Ge (germanium), C in an interstitial position (C_i), at the measured lattice, charge +1, spin 1/2, about C2v symmetry, nucleus: Ge with 4 Ge at 2.43 to 2.45 Å, 3.44 Å from the atom with the most spin, mean of 4 alike by r2SCAN on HSE06 geometries (remark: the isotropic part lacks core polarization) -> a_iso(⁷³Ge) -12.6 MHz, uniaxial part (A∥ − A_iso)/2 of the Ge-73 hyperfine tensor -1.68 MHz
rutile germania (space group P4_2/mnm, #136), complex of an O-site vacancy and a substitutional As impurity at the Ge site (VO–AsGe), charge 0, spin 1/2, about Cs symmetry, nucleus: Ge with 5 O at 1.87 to 1.96 Å, with the most spin by DD-PBE0 on HSE06 geometries (remark: this charge is never the stable one; the isotropic part lacks core polarization) -> a_iso(⁷³Ge) -716 MHz, uniaxial part (A∥ − A_iso)/2 of the Ge-73 hyperfine tensor -12.9 MHz